Calculated properties

Crystal & Symmetry & Method & Net moment [μB per atom] \\
\hline
rubidium bismuth chromium oxide (Rb$_5$BiCrO$_3$) & #11 & r²SCAN & 0.00 \\
davemaoite (CaSiO$_3$) & #221 & GGA-PBE & 0.00 \\
AgI$_2$(AsF$_6$) & #10 & GGA-PBEsol & 0.00 \\
SrBiTe & Pmn21 & r²SCAN & 0.00 \\
WB$_3$P$_5$ & #156 & r²SCAN & 0.00 \\
potassium thallium scandium fluoride (K$_2$TlScF$_6$) & #216 & r2SCAN0 & 0.00 \\
barium copper tantalum oxide (Ba$_2$CuTaO$_6$) & #225 & r²SCAN & 0.00 \\
SrHf$_2$O$_4$F$_2$ & #71 & r2SCAN+rVV10 & 0.00 \\
intermetallic ZrMo$_2$Be$_2$ & #127 & r²SCAN & 0.00 \\
BeAlB2 & R3m & r²SCAN & 0.00 \\
KCu4S3 & P4/mmm & GGA-PBE & 0.00 \\
thallium telluride (Tl$_5$Te$_3$) & #140 & r²SCAN & 0.00 \\